Relaxed structures from a DFT study of these cases:
- a Si vacancy with added 2 H near the interface of Si3N4 on Si(001)
- a Si vacancy near the interface of Si3N4 on Si(001)

They can include metastable forms and reference structures, such as a clean host or a free molecule. Learned potentials proposed many of the starting structures, and made any amorphous part.

A periodic cell (H20N72Si162, charge -2), relaxed in r2SCAN:
254
Lattice="11.5491 0 0 0 11.5491 0 0.5542 0.4135 28.1478" pbc="T T T"
N 6.872 3.534 0.027
Si 6.569 8.95 0.03
N 11.41 5.027 0.098
N 6.566 10.638 0.118
H 0.122 5.988 0.282
N 4.046 3.927 0.466
N 4.166 0.225 0.57
Si 9.721 0.459 0.792
Si 9.925 4.564 0.978
Si 9.724 8.473 0.963
Si 2.488 3.454 1.144
Si 5.65 3.797 1.212
Si 2.557 11.516 1.231
Si 2.826 7.721 1.322
Si 5.655 11.413 1.406
Si 5.222 7.833 1.539
Si 9.973 2.369 2.215
Si 2.135 5.661 2.343
Si 9.778 6.394 2.376
Si 5.893 5.808 2.506
Si 9.641 10.206 2.48
Si 6.002 1.914 2.575
Si 2.175 9.635 2.569
Si 2.274 1.799 2.702
Si 5.726 9.676 2.924
Si 8.044 2.158 3.726
Si 0.194 6.054 3.701
Si 0.209 2.144 3.785
Si 7.882 6.048 3.772
Si 0.111 9.88 3.763
Si 3.975 5.768 3.888
Si 7.835 9.845 3.951
Si 4.153 1.925 4.053
Si 3.85 9.73 4.215
Si 0.194 4.103 5.109
Si 7.939 4.075 5.119
Si 0.181 7.925 5.141
Si 0.175 0.219 5.193
Si 7.903 0.265 5.228
Si 7.863 7.884 5.243
Si 4.056 3.922 5.301
Si 3.958 7.698 5.318
Si 4.013 0.116 5.491
Si 9.842 4.051 6.516
Si 9.821 0.172 6.601
Si 2.073 4.024 6.567
Si 6.028 4.024 6.562
Si 2.032 7.842 6.617
Si 5.939 7.835 6.6
Si 9.824 7.856 6.551
Si 2.023 0.196 6.69
Si 6.019 0.179 6.684
Si 9.825 2.143 7.919
Si 9.835 5.944 7.931
Si 2.05 2.145 7.992
Si 5.984 2.138 7.982
Si 2.068 5.926 7.964
Si 5.977 5.927 7.957
Si 2.078 9.762 7.982
Si 5.979 9.751 7.978
Si 9.818 9.763 7.954
Si 4.019 2.144 9.305
Si 7.919 2.139 9.314
Si 4.022 5.95 9.293
Si 7.906 5.944 9.293
Si 11.729 5.924 9.347
Si 7.894 9.734 9.339
Si 4.029 9.77 9.317
Si 11.698 2.139 9.356
Si 11.726 9.738 9.36
Si 4.027 0.177 10.614
Si 7.896 0.175 10.609
Si 11.729 0.165 10.64
Si 4.016 4.062 10.688
Si 7.892 4.066 10.692
Si 4.029 7.839 10.708
Si 7.883 7.806 10.726
Si 11.737 4.048 10.751
Si 11.746 7.811 10.758
Si 5.963 0.211 11.942
Si 2.112 0.189 11.982
Si 5.944 4.076 12.035
Si 9.804 11.662 11.974
Si 2.134 4.055 12.113
Si 9.798 4.064 12.072
Si 2.138 7.832 12.14
Si 5.943 7.82 12.096
Si 9.799 7.776 12.099
Si 5.88 2.13 13.317
Si 9.804 2.063 13.26
Si 5.975 9.848 13.291
Si 2.182 2.083 13.384
Si 9.803 9.741 13.359
Si 2.113 9.849 13.371
Si 5.893 5.903 13.548
Si 2.154 5.917 13.604
Si 9.801 5.904 13.575
Si 7.857 2.003 14.531
Si 11.727 2.028 14.576
Si 4.085 10.061 14.631
Si 7.872 9.736 14.688
Si 11.712 9.752 14.716
Si 4.063 2.077 14.837
Si 7.818 5.838 14.917
Si 11.751 5.924 14.963
Si 4.049 5.908 15.11
Si 4.122 8.196 15.963
Si 7.877 11.716 15.952
Si 11.607 11.724 15.977
Si 7.864 3.731 16.076
Si 11.712 3.802 16.082
Si 0.327 7.947 16.245
Si 7.782 7.856 16.157
Si 3.93 11.78 16.243
Si 3.99 3.773 16.543
H 1.362 11.737 16.67
H 9.638 9.775 17.114
Si 9.715 0.686 17.295
Si 9.8 3.159 17.282
Si 9.769 8.287 17.297
Si 6.008 11.684 17.339
Si 2.402 8.669 17.436
Si 5.901 8.512 17.458
Si 6.154 3.198 17.635
Si 1.805 3.399 17.738
H 2.116 1.085 18.139
N 6.11 10.114 18.151
N 2.162 10.095 18.261
N 6.285 1.538 18.445
N 1.631 1.858 18.601
N 2.772 7.359 18.563
N 5.657 7.357 18.746
H 6.384 6.648 18.802
H 6.883 10.088 18.826
N 9.8 4.011 18.878
N 6.642 4.324 18.942
N 1.302 4.606 18.945
H 11.582 7.223 18.955
Si 4.177 6.811 19.406
Si 9.971 11.172 19.42
N 4.011 5.078 19.462
N 11.153 9.908 19.47
Si 1.369 7.363 19.569
Si 9.859 8.733 19.603
Si 8.219 4.069 19.663
Si 1.323 10.137 19.697
Si 11.325 4.284 19.766
Si 0.797 1.409 20.077
N 8.765 10.096 20.118
Si 6.418 1.677 20.196
Si 5.365 4.285 20.186
N 10.684 0.893 20.268
Si 2.449 4.91 20.275
H 10.053 1.673 20.408
N 7.82 2.624 20.621
N 1.616 8.75 20.616
N 5.104 2.69 20.697
N 0.493 2.973 20.686
N 1.621 11.55 20.77
N 1.744 6.346 20.857
H 3.996 10.21 20.874
N 9.31 7.78 20.989
H 6.15 8.677 21.015
N 8.378 5.061 21.081
N 4.17 7.163 21.197
N 10.935 5.102 21.283
N 6.003 0.561 21.508
Si 2.592 7.735 21.541
H 6.507 5.779 21.599
Si 8.363 9.232 21.577
N 5.782 5.076 21.678
Si 9.578 6.168 21.67
N 6.635 9.22 21.73
N 3.081 4.375 21.827
N 3.996 10.389 21.882
Si 8.284 3.604 21.989
Si 4.885 1.789 22.146
Si 11.24 3.527 22.058
Si 4.284 5.697 22.207
Si 2.648 11.469 22.19
Si 5.706 10.57 22.274
N 3.172 1.571 22.379
N 9.777 2.809 22.392
H 11.618 8.66 22.362
Si 2.5 3.104 22.835
H 11.034 11.572 22.791
N 11.329 7.992 23.069
N 2.444 8.06 23.142
N 0.813 3.055 23.23
N 8.97 9.555 23.226
N 9.276 6.437 23.412
N 7.98 3.822 23.714
N 5.445 2.033 23.813
Si 9.828 8.102 23.809
N 2.103 10.836 23.798
N 10.899 11.54 23.803
N 8.227 0.952 23.857
Si 9.099 2.43 23.901
N 4.222 5.938 23.922
Si 1.12 7.435 23.939
N 6.06 10.822 23.995
N 1.357 5.791 24.113
H 4.446 7.928 24.241
Si 9.237 11.089 24.164
Si 2.68 9.251 24.314
Si 6.591 0.882 24.431
N 3.079 3.523 24.382
H 0.589 5.276 24.529
Si 8.391 5.342 24.468
Si 2.828 5.198 24.744
N 4.313 8.82 24.709
Si 11.978 2.74 24.843
Si 0.809 11.536 24.758
N 7.04 6.305 24.892
Si 5.496 5.635 25.018
N 10.268 2.514 25.079
Si 4.469 2.794 25.06
N 1.422 8.433 25.342
Si 5.568 9.775 25.278
N 1.293 1.483 25.534
N 10.107 8.397 25.547
N 5.245 4.132 25.795
N 8.819 10.84 25.849
N 11.945 4.074 25.918
N 9.12 4.903 26.007
N 11.891 10.717 26.138
N 6.585 1.008 26.183
Si 10.301 3.73 26.248
N 3.931 1.728 26.312
N 6.993 8.84 26.283
Si 11.672 9.037 26.253
Si 8.832 9.226 26.343
Si 6.769 7.076 26.444
N 2.819 5.33 26.492
N 4.766 10.578 26.524
N 5.196 6.513 26.58
Si 2.312 1.714 26.931
Si 5.046 0.635 26.994
H 4.039 10.041 26.978
Si 8.01 11.937 27.021
Si 4.447 5.054 27.071
Si 1.422 4.57 27.162
H 10.232 3.268 27.633
Si 8.591 5.092 27.675
N 7.791 6.588 27.694
Si 12.005 11.077 27.814
N 9.039 1.326 27.899
N 2.063 3.175 27.941
H 2.996 8.317 28.04
N 11.611 9.252 28.025
N 2.046 11.879 27.989
H 7.766 2.98 28.116
H 8.392 7.318 28.067
N 8.853 9.003 28.057

A periodic cell (H20N72Si162, charge -2), relaxed in r2SCAN:
254
Lattice="11.5491 0 0 0 11.5491 0 0.5542 0.4135 28.1478" pbc="T T T"
N 6.872 3.536 0.028
Si 6.566 8.951 0.029
N 11.408 5.033 0.105
N 6.562 10.639 0.118
H 0.124 5.992 0.293
N 4.045 3.93 0.466
N 4.163 0.224 0.571
Si 9.72 0.461 0.791
Si 9.922 4.571 0.981
Si 9.723 8.475 0.961
Si 2.488 3.455 1.146
Si 5.649 3.798 1.212
Si 2.555 11.515 1.232
Si 2.826 7.72 1.324
Si 5.653 11.413 1.406
Si 5.222 7.834 1.54
Si 9.972 2.371 2.213
Si 2.136 5.66 2.344
Si 9.777 6.399 2.379
Si 5.893 5.808 2.506
Si 9.642 10.207 2.48
Si 6.001 1.915 2.573
Si 2.174 9.633 2.571
Si 2.275 1.799 2.702
Si 5.726 9.677 2.925
Si 8.045 2.157 3.723
Si 0.195 6.053 3.701
Si 0.209 2.142 3.783
Si 7.882 6.048 3.773
Si 0.111 9.878 3.764
Si 3.976 5.768 3.888
Si 7.836 9.844 3.95
Si 4.154 1.924 4.052
Si 3.85 9.729 4.216
Si 0.197 4.1 5.107
Si 7.942 4.073 5.116
Si 0.182 7.923 5.142
Si 0.177 0.218 5.192
Si 7.905 0.264 5.226
Si 7.864 7.883 5.242
Si 4.058 3.92 5.299
Si 3.96 7.697 5.318
Si 4.015 0.116 5.491
Si 9.846 4.047 6.513
Si 9.823 0.17 6.599
Si 2.075 4.021 6.565
Si 6.031 4.021 6.559
Si 2.035 7.84 6.618
Si 5.941 7.833 6.599
Si 9.825 7.853 6.551
Si 2.025 0.194 6.69
Si 6.022 0.178 6.683
Si 9.829 2.14 7.917
Si 9.839 5.937 7.927
Si 2.054 2.143 7.991
Si 5.989 2.136 7.981
Si 2.072 5.922 7.962
Si 5.982 5.923 7.953
Si 5.982 9.75 7.976
Si 2.081 9.76 7.981
Si 9.82 9.76 7.952
Si 4.024 2.141 9.303
Si 7.924 2.135 9.314
Si 4.028 5.944 9.29
Si 7.912 5.933 9.288
Si 11.732 5.92 9.343
Si 7.897 9.73 9.336
Si 4.033 9.767 9.314
Si 11.701 2.136 9.355
Si 11.729 9.735 9.358
Si 4.032 0.174 10.611
Si 7.901 0.171 10.607
Si 11.732 0.162 10.639
Si 11.739 4.045 10.749
Si 4.021 4.058 10.688
Si 7.896 4.059 10.695
Si 4.038 7.833 10.702
Si 7.894 7.796 10.714
Si 11.751 7.807 10.753
Si 5.968 0.205 11.94
Si 2.117 0.19 11.977
Si 5.947 4.059 12.04
Si 9.807 11.66 11.973
Si 2.137 4.054 12.109
Si 9.803 4.062 12.075
Si 2.146 7.826 12.132
Si 5.958 7.798 12.081
Si 9.805 7.773 12.094
Si 5.878 2.114 13.33
Si 9.801 2.06 13.26
Si 6.006 9.825 13.265
Si 2.173 2.083 13.38
Si 9.814 9.736 13.356
Si 2.128 9.844 13.357
Si 5.899 5.889 13.548
Si 2.164 5.916 13.601
Si 9.807 5.908 13.575
Si 7.86 1.998 14.541
Si 11.721 2.043 14.575
Si 4.118 10.037 14.591
Si 7.885 9.734 14.687
Si 11.729 9.773 14.706
Si 4.048 2.094 14.837
Si 7.824 5.825 14.917
Si 11.762 5.92 14.958
Si 4.055 5.874 15.114
Si 4.151 8.178 15.934
Si 7.913 11.71 15.962
Si 11.636 11.74 15.978
Si 7.868 3.724 16.087
Si 11.721 3.813 16.085
Si 7.787 7.847 16.149
Si 11.862 7.958 16.226
Si 3.999 11.756 16.182
H 1.413 0.255 16.622
Si 3.953 3.747 16.583
H 9.634 9.784 17.107
Si 9.751 0.703 17.298
Si 9.812 3.165 17.285
Si 9.765 8.297 17.297
Si 6.041 11.677 17.338
Si 2.406 8.574 17.385
Si 5.908 8.503 17.456
Si 6.147 3.193 17.633
Si 1.732 3.283 17.785
H 2.484 10.907 17.818
N 6.11 10.104 18.152
N 2.248 10.043 18.314
N 6.289 1.529 18.447
N 1.428 1.807 18.52
N 2.746 7.338 18.56
N 5.644 7.344 18.736
H 6.356 6.618 18.776
H 6.871 10.073 18.84
N 9.8 4.004 18.885
N 6.638 4.32 18.942
N 1.292 4.617 18.947
H 11.553 7.198 18.951
Si 4.168 6.798 19.406
N 11.166 9.919 19.426
Si 9.976 11.196 19.428
N 4.004 5.072 19.465
Si 1.34 7.302 19.568
Si 9.862 8.743 19.598
Si 8.219 4.065 19.664
Si 11.33 4.263 19.779
Si 1.3 10.154 19.759
Si 0.778 1.431 20.013
N 8.781 10.099 20.116
Si 6.416 1.676 20.198
Si 5.362 4.282 20.185
N 10.676 0.87 20.34
Si 2.437 4.884 20.274
H 10.043 1.637 20.539
N 7.813 2.626 20.629
N 1.608 8.723 20.571
N 5.099 2.688 20.695
N 0.494 2.974 20.724
N 1.623 11.553 20.77
N 1.742 6.329 20.87
H 3.999 10.224 20.874
N 9.314 7.785 20.981
H 6.151 8.678 21.015
N 8.37 5.065 21.079
N 4.162 7.164 21.189
N 10.928 5.106 21.292
N 5.998 0.562 21.511
Si 2.583 7.728 21.531
H 6.503 5.777 21.599
Si 8.367 9.237 21.574
N 5.775 5.077 21.677
Si 9.576 6.168 21.667
N 6.638 9.227 21.723
N 3.081 4.368 21.831
N 3.992 10.39 21.884
Si 8.276 3.61 21.994
Si 4.879 1.792 22.147
Si 11.234 3.536 22.077
Si 4.276 5.691 22.205
Si 2.645 11.477 22.191
Si 5.704 10.573 22.275
N 3.168 1.573 22.385
N 9.768 2.818 22.404
H 11.605 8.692 22.392
Si 2.488 3.103 22.84
H 11.021 11.619 22.791
N 11.319 7.991 23.066
N 2.427 8.077 23.125
N 8.968 9.559 23.225
N 0.806 3.064 23.253
N 9.267 6.443 23.41
N 7.968 3.829 23.72
N 5.441 2.035 23.815
Si 9.819 8.103 23.811
N 2.1 10.843 23.799
N 10.894 11.551 23.804
N 8.221 0.956 23.859
Si 9.088 2.438 23.909
N 4.214 5.943 23.92
Si 1.114 7.438 23.934
N 6.056 10.822 23.996
N 1.353 5.796 24.115
H 4.438 7.93 24.235
Si 9.235 11.095 24.164
Si 2.673 9.258 24.308
Si 6.586 0.883 24.432
N 3.076 3.525 24.385
H 0.584 5.281 24.529
Si 8.383 5.349 24.469
Si 2.822 5.199 24.746
N 4.305 8.823 24.701
Si 0.804 11.543 24.759
Si 11.967 2.742 24.859
N 7.031 6.313 24.891
Si 5.488 5.641 25.016
N 10.256 2.518 25.09
Si 4.466 2.797 25.061
N 1.418 8.437 25.335
Si 5.56 9.776 25.277
N 1.286 1.486 25.544
N 10.102 8.399 25.547
N 5.241 4.138 25.794
N 8.816 10.842 25.849
N 11.934 4.079 25.93
N 9.114 4.916 26.008
N 11.887 10.718 26.136
N 6.58 1.008 26.184
N 3.928 1.732 26.315
Si 10.289 3.739 26.253
N 6.988 8.844 26.284
Si 11.668 9.039 26.25
Si 8.828 9.229 26.343
Si 6.761 7.08 26.445
N 2.814 5.332 26.494
N 4.758 10.579 26.523
N 5.188 6.519 26.579
Si 2.309 1.717 26.936
Si 5.042 0.636 26.995
H 4.03 10.044 26.976
Si 8.007 11.939 27.021
Si 4.443 5.058 27.07
Si 1.418 4.574 27.168
H 10.209 3.275 27.637
Si 8.586 5.099 27.677
N 7.781 6.592 27.697
Si 12.002 11.078 27.812
N 9.034 1.326 27.902
N 2.061 3.178 27.945
H 2.995 8.316 28.042
N 11.609 9.252 28.022
N 2.044 11.879 27.991
H 7.768 2.983 28.117
H 8.383 7.322 28.068
N 8.85 9.004 28.057

A periodic cell (H20N72Si162, charge -1, net moment 1 μB), relaxed in r2SCAN:
254
Lattice="11.5491 0 0 0 11.5491 0 0.5542 0.4135 28.1478" pbc="T T T"
N 6.862 3.535 0.028
Si 6.561 8.953 0.035
N 11.402 5.03 0.101
N 6.556 10.64 0.121
H 0.109 5.994 0.28
N 4.038 3.93 0.467
N 4.157 0.228 0.574
Si 9.714 0.461 0.793
Si 9.918 4.565 0.98
Si 9.718 8.475 0.964
Si 2.479 3.456 1.145
Si 5.641 3.798 1.213
Si 2.548 11.518 1.233
Si 2.817 7.72 1.324
Si 5.646 11.414 1.409
Si 5.213 7.833 1.54
Si 9.967 2.37 2.215
Si 2.127 5.66 2.344
Si 9.771 6.395 2.377
Si 5.886 5.808 2.506
Si 9.634 10.207 2.482
Si 5.995 1.915 2.574
Si 2.166 9.633 2.571
Si 2.268 1.8 2.704
Si 5.718 9.676 2.925
Si 8.038 2.157 3.724
Si 0.187 6.053 3.701
Si 0.202 2.143 3.785
Si 7.875 6.047 3.771
Si 0.103 9.878 3.764
Si 3.969 5.767 3.888
Si 7.827 9.843 3.95
Si 4.148 1.924 4.053
Si 3.842 9.728 4.216
Si 0.189 4.102 5.107
Si 7.933 4.073 5.115
Si 0.174 7.922 5.141
Si 0.17 0.217 5.191
Si 7.897 0.263 5.224
Si 7.856 7.882 5.242
Si 4.051 3.92 5.3
Si 3.954 7.696 5.319
Si 4.008 0.115 5.49
Si 9.836 4.047 6.512
Si 9.815 0.169 6.597
Si 2.069 4.022 6.563
Si 6.025 4.022 6.56
Si 2.027 7.839 6.616
Si 5.935 7.832 6.601
Si 9.816 7.852 6.551
Si 2.018 0.193 6.688
Si 6.015 0.176 6.682
Si 9.822 2.139 7.913
Si 9.827 5.937 7.927
Si 2.047 2.143 7.987
Si 5.983 2.135 7.979
Si 2.063 5.922 7.96
Si 5.975 5.922 7.958
Si 5.978 9.749 7.976
Si 2.075 9.76 7.978
Si 9.815 9.76 7.95
Si 4.017 2.141 9.298
Si 7.919 2.133 9.309
Si 4.016 5.944 9.29
Si 7.904 5.933 9.297
Si 11.72 5.919 9.337
Si 7.894 9.731 9.338
Si 4.027 9.764 9.31
Si 11.695 2.136 9.351
Si 11.724 9.735 9.355
Si 4.029 0.173 10.603
Si 7.911 0.173 10.608
Si 11.728 0.163 10.634
Si 11.725 4.046 10.742
Si 4.008 4.055 10.684
Si 7.895 4.051 10.698
Si 4.024 7.835 10.702
Si 7.893 7.801 10.721
Si 11.735 7.803 10.745
Si 5.969 0.206 11.925
Si 2.116 0.187 11.969
Si 5.938 4.073 12.03
Si 9.816 11.66 11.983
Si 2.118 4.059 12.101
Si 9.801 4.051 12.082
Si 2.123 7.817 12.123
Si 5.948 7.798 12.078
Si 9.804 7.778 12.105
Si 9.84 2.049 13.283
Si 5.917 2.121 13.305
Si 2.092 9.836 13.342
Si 6.032 9.83 13.25
Si 2.162 2.085 13.367
Si 9.835 9.746 13.372
Si 2.14 5.913 13.598
Si 5.892 5.893 13.553
Si 9.793 5.901 13.568
Si 7.881 2.004 14.538
Si 4.107 9.938 14.524
Si 11.757 1.996 14.635
Si 7.896 9.721 14.689
Si 4.063 2.184 14.775
Si 11.739 9.757 14.755
Si 7.817 5.835 14.92
Si 11.738 5.917 14.952
Si 4.036 5.907 15.104
Si 7.89 11.706 15.939
Si 4.117 8.18 15.982
Si 11.613 11.704 16.046
Si 4.147 11.762 16.001
Si 7.868 3.729 16.082
Si 11.703 3.812 16.083
Si 7.788 7.85 16.162
Si 11.863 7.923 16.244
Si 3.988 3.802 16.566
H 2.858 11.721 16.734
H 9.646 9.774 17.116
Si 9.706 0.685 17.32
Si 9.799 3.157 17.293
Si 9.767 8.287 17.312
Si 2.362 8.668 17.415
Si 6.063 11.675 17.383
Si 5.91 8.504 17.463
Si 6.162 3.208 17.642
Si 1.775 3.409 17.739
H 1.97 1.05 18.08
N 2.062 10.118 18.194
N 6.103 10.108 18.174
N 6.277 1.537 18.454
N 1.56 1.849 18.562
N 2.775 7.38 18.551
N 5.657 7.356 18.745
H 6.393 6.66 18.83
N 9.794 4.013 18.881
N 6.637 4.325 18.947
H 11.589 7.237 18.944
H 6.845 10.067 18.885
N 1.297 4.609 18.951
Si 4.174 6.818 19.407
N 4.004 5.084 19.454
N 11.125 9.909 19.503
Si 9.942 11.17 19.451
Si 1.372 7.373 19.563
Si 9.833 8.734 19.62
Si 8.215 4.071 19.673
Si 1.296 10.149 19.683
Si 11.316 4.289 19.773
Si 0.768 1.412 20.078
N 8.73 10.093 20.127
Si 6.412 1.681 20.215
Si 5.354 4.29 20.192
N 10.658 0.897 20.283
Si 2.445 4.921 20.279
H 10.027 1.675 20.442
N 7.814 2.625 20.625
N 1.643 8.77 20.586
N 5.094 2.692 20.697
N 0.485 2.976 20.685
N 1.613 11.56 20.75
N 1.742 6.362 20.851
H 3.991 10.224 20.871
N 9.284 7.777 20.992
N 8.373 5.062 21.087
H 6.113 8.647 21.063
N 4.168 7.17 21.192
N 10.931 5.107 21.286
N 5.991 0.561 21.512
Si 2.593 7.753 21.536
H 6.505 5.778 21.605
Si 8.339 9.226 21.594
N 5.773 5.082 21.677
Si 9.573 6.17 21.681
N 6.613 9.216 21.746
N 3.075 4.383 21.825
N 3.981 10.396 21.88
Si 8.278 3.606 22
Si 11.233 3.53 22.063
Si 4.872 1.791 22.152
Si 4.278 5.705 22.213
Si 2.633 11.475 22.187
Si 5.69 10.572 22.287
N 3.159 1.577 22.372
N 9.771 2.811 22.395
H 11.601 8.715 22.41
Si 2.492 3.111 22.837
H 11.018 11.578 22.794
N 11.313 7.988 23.056
N 2.43 8.072 23.134
N 0.807 3.058 23.23
N 8.959 9.553 23.231
N 9.273 6.436 23.419
N 7.972 3.822 23.719
N 5.433 2.037 23.814
Si 9.819 8.101 23.818
N 2.087 10.842 23.79
N 10.886 11.541 23.806
N 8.216 0.955 23.857
Si 9.092 2.43 23.908
N 4.214 5.947 23.924
Si 1.109 7.438 23.932
N 6.047 10.828 24.002
N 1.349 5.795 24.107
H 4.432 7.931 24.246
Si 9.225 11.091 24.17
Si 2.667 9.259 24.313
Si 6.581 0.887 24.437
N 3.073 3.53 24.381
H 0.584 5.284 24.536
Si 8.383 5.342 24.477
Si 2.819 5.205 24.747
N 4.3 8.828 24.704
Si 11.972 2.745 24.847
Si 0.797 11.542 24.76
N 7.033 6.309 24.893
Si 5.488 5.641 25.021
N 10.263 2.517 25.082
Si 4.46 2.799 25.064
N 1.408 8.439 25.332
Si 5.556 9.778 25.285
N 1.287 1.487 25.534
N 10.098 8.402 25.55
N 5.237 4.138 25.795
N 11.938 4.082 25.916
N 8.809 10.843 25.852
N 9.112 4.903 26.012
N 11.885 10.72 26.139
N 6.575 1.013 26.186
N 3.922 1.733 26.314
Si 10.295 3.732 26.253
N 6.983 8.844 26.285
Si 11.663 9.041 26.254
Si 8.822 9.23 26.348
Si 6.761 7.08 26.448
N 2.811 5.335 26.493
N 4.753 10.583 26.528
N 5.188 6.518 26.58
Si 2.303 1.717 26.935
Si 5.037 0.639 26.998
H 4.032 10.045 26.988
Si 8.001 11.941 27.026
Si 4.439 5.06 27.073
Si 1.414 4.575 27.165
H 10.234 3.269 27.637
Si 8.581 5.094 27.68
N 7.783 6.59 27.697
Si 11.997 11.079 27.816
N 9.03 1.33 27.903
N 2.054 3.179 27.943
H 2.981 8.318 28.044
N 11.605 9.253 28.025
N 2.038 11.882 27.992
H 7.757 2.981 28.116
H 8.383 7.32 28.071
N 8.845 9.006 28.06
